We ran HSEsol on Sc5SeS4 in Immm, orthorhombic (-1% uniaxial strain along [100]) and found that its volume is 17.4 Å³/atom.

When MgBaO2 in P4/nmm, tetragonal is calculated with r²SCAN, the volume is 15.0 Å³/atom.

When Si3GeC2 in Cmc21, orthorhombic is calculated with r²SCAN, the volume is 13.2 Å³/atom.

We ran PET-OMat-S (machine-learned potential) on YPd4Cu2Si in R-3m and found that its volume is 15.5 Å³/atom.

We ran MACE-MPA-0 (machine-learned potential) on HgMg2O3 in P2/m, monoclinic and found that its volume is 11.6 Å³/atom.

When WSi in P213 (+4.5% uniaxial strain along [111]) is calculated with PET-MAD-S 1.6 (machine-learned potential), the volume is 14.5 Å³/atom.

When Al3Ru4Nb in P4/mmm, tetragonal is calculated with r²SCAN, the volume is 13.9 Å³/atom.

When PtPdTa2Ge2 in Pmc21, orthorhombic is calculated with MACE-MPA-0 (machine-learned potential), the volume is 15.9 Å³/atom.